Task: estimate the r²SCAN result for a substitutional scandium impurity at the titanium site (Sc<sub>Ti</sub>) in tetragonal titanium ruthenium germanide TiRu<sub>4</sub>Ge<sub>3</sub> (space group I4/mmm, tetragonal) (1/4 substitution).
Answer: lattice constant a 4.271 Å, unit cell dimension c 12.07 Å, mean dopant-site bond length (CN = 8) 2.677 Å and relative variation of the volume per atom 0.558 %

Q: What does r²SCAN give for a substitutional zinc impurity at the gallium site (Zn<sub>Ga</sub>) in monoclinic Ga<sub>2</sub>Si<sub>2</sub>O<sub>7</sub> (space group C2/m, monoclinic) (1/8 substitution)?
A: The lattice constant a is 6.396 Å, the cell length b is 8.039 Å, the unit cell dimension c is 4.663 Å, the mean dopant-site bond length (CN = 6) is 2.247 Å and the relative variation of the volume per atom is 0.909 %.

Task: estimate the r²SCAN result for triclinic yttrium copper phosphide Y<sub>2</sub>Cu<sub>2</sub>P<sub>3</sub> (space group P-1, triclinic).
Answer: lattice constant a 3.942 Å, cell length b 7.514 Å and unit cell dimension c 9.034 Å

Task: estimate the r²SCAN result for a substitutional calcium impurity at the cadmium site (Ca<sub>Cd</sub>) in stannite-type Cu<sub>2</sub>CdGeTe<sub>4</sub> (1/4 substitution).
Answer: lattice constant a 6.254 Å, unit cell dimension c 11.92 Å, mean dopant-site bond length (CN = 4) 2.999 Å and relative variation of the volume per atom 1.621 %

Q: What does r²SCAN give for a substitutional germanium impurity at the aluminum site (Ge<sub>Al</sub>) (site 2 of 2) in monoclinic indium aluminum phosphide In<sub>2</sub>AlP<sub>3</sub> (space group Pm, monoclinic) (1/4 substitution)?
A: The lattice constant a is 7.056 Å, the cell length b is 4.108 Å, the unit cell dimension c is 9.959 Å, the mean dopant-site bond length (CN = 4) is 2.451 Å and the relative variation of the volume per atom is 0.807 %.

Q: What does r²SCAN give for a substitutional nickel impurity at the silver site (Ni<sub>Ag</sub>) in tetragonal intermetallic Hf<sub>2</sub>AgCu (space group P4mm, tetragonal) (1/8 substitution)?
A: The lattice constant a is 3.334 Å, the unit cell dimension c is 6.408 Å, the mean dopant-site bond length (CN = 9) is 2.751 Å and the relative variation of the volume per atom is -1.204 %.

Task: estimate the r²SCAN result for a substitutional ruthenium impurity at the titanium site (Ru<sub>Ti</sub>) (7-fold site) in tetragonal titanium selenide Ti<sub>5</sub>Se<sub>4</sub> (space group I4/m, tetragonal) (1/15 substitution).
Answer: lattice constant a 9.676 Å, unit cell dimension c 3.474 Å, mean dopant-site bond length (CN = 7) 2.648 Å and relative variation of the volume per atom -0.703 %

Task: estimate the r²SCAN result for Zn substituting for Cu in stannite Cu2CdSnS4 (space group I-42m) (1 in 8).
Answer: lattice constant a 5.614 Å, unit cell dimension c 10.95 Å, mean dopant-site bond length (CN = 4) 2.360 Å and relative variation of the volume per atom 1.726 %

Q: What does r²SCAN give for a substitutional indium impurity at the zinc site (In<sub>Zn</sub>) in orthorhombic copper zinc tin sulfide Cu<sub>2</sub>ZnSnS<sub>4</sub> (space group Pmn2<sub>1</sub>, orthorhombic) (1/4 substitution)?
A: The lattice constant a is 7.712 Å, the cell length b is 6.652 Å, the unit cell dimension c is 6.343 Å, the mean dopant-site bond length (CN = 4) is 2.492 Å and the relative variation of the volume per atom is 2.584 %.

Q: What does r²SCAN give for a substitutional palladium impurity at the cobalt site (Pd<sub>Co</sub>) (site 1 of 3) in trigonal intermetallic NbWCo<sub>4</sub> (space group P-3m1, trigonal) (1/24 substitution)?
A: The lattice constant a is 4.682 Å, the unit cell dimension c is 7.723 Å, the mean dopant-site bond length (CN = 6) is 2.454 Å and the relative variation of the volume per atom is 1.350 %.

Task: estimate the r²SCAN result for hexagonal intermetallic VMoIr<sub>6</sub> (space group P-6m2, hexagonal).
Answer: lattice constant a 5.465 Å and unit cell dimension c 4.358 Å

Q: What does r²SCAN give for tetragonal ordered SrAu<sub>2</sub>In<sub>0.5</sub>Ga<sub>1.5</sub> (space group P-4m2, tetragonal)?
A: The lattice constant a is 4.518 Å and the unit cell dimension c is 10.87 Å.